Simulation summary

Q: What does DD-PBE0 on HSE06 geometries give for a substitutional Al impurity at the Zr site paired with a substitutional N impurity at the O site in monoclinic zirconium dioxide (charge -1, spin 1/2, on the O site with 3 Zr at a mean 2.09 Å, about C1 symmetry, nucleus: O with 3 Zr at 2.04 to 2.17 Å, 2.98 Å from the atom with the most spin) (remark: this charge is never the stable one)?
A: The ¹⁷O isotropic hyperfine coupling constant is -4.77 MHz, the anisotropic part b of the ¹⁷O hyperfine interaction (A∥ = a$_{iso}$ + 2b) is -3.61 MHz, the electric quadrupole interaction constant eQV_zz/h of O-17 is -0.57 MHz and the spin-up minus spin-down electron count in the atom's Voronoi cell is 0.022 electrons.

Q: What does PBEsol on HSE06 geometries give for a substitutional Si impurity at the Hf site paired with a substitutional Ti impurity at the Hf site in polar orthorhombic hafnia in Pca2$_{1}$, No. 29 (charge -3, spin 3/2, about C1 symmetry, nucleus: O with 1 Si at 1.67 Å, 1 Hf at 2.11 Å and 1 Ti at 2.20 Å, 2.2 Å from the atom with the most spin) (remark: a state with opposed spins is lower; the ground state is unsure; the electron may be partly the host's own)?
A: The ¹⁷O isotropic hyperfine coupling constant is -13.5 MHz, the anisotropic part b of the ¹⁷O hyperfine interaction (A∥ = a$_{iso}$ + 2b) is -2.56 MHz and the spin-up minus spin-down electron count in the atom's Voronoi cell is 0.086 electrons.

Task: estimate the HSE result for Ir in an interstitial position in α-aluminum oxide (charge -2, spin 1/2, about C1 symmetry, nucleus: O with 3 Al at 1.81 to 1.92 Å and 1 Ir at 2.31 Å, part of the defect, 2.31 Å from the atom with the most spin) (remark: a lower, rearranged state exists).
Answer: ¹⁷O isotropic hyperfine coupling constant -107 MHz, anisotropic part b of the ¹⁷O hyperfine interaction (A∥ = a$_{iso}$ + 2b) -26.5 MHz, electric quadrupole interaction constant eQV_zz/h of O-17 -3.67 MHz, electric field gradient asymmetry parameter 0.89, spin-up minus spin-down electron count in the atom's Voronoi cell 0.157 electrons and N$_{s}$↑ − N$_{s}$↓ in the atom's PAW sphere 0.013 electrons

Task: estimate the r²SCAN on HSE06 geometries result for a substitutional La impurity at the Hf site paired with a substitutional La impurity at the Zr site in ordered Hf$_{0.5}$Zr$_{0.5}$O$_{2}$ in Pc, No. 7 (polar orthorhombic phase, Hf and Zr in alternate (001) planes, charge -1, spin 1/2, about C1 symmetry, nucleus: O with 2 Hf at 2.07 to 2.11 Å and 1 Zr at 2.16 Å, 2.68 Å from the atom with the most spin) (remark: this charge is never the stable one; the defect's images may have set the spin's place; in a test radical the isotropic part was over 25% off the all-electron value).
Answer: ¹⁷O isotropic hyperfine coupling constant -8.97 MHz and anisotropic part b of the ¹⁷O hyperfine interaction (A∥ = a$_{iso}$ + 2b) -8.59 MHz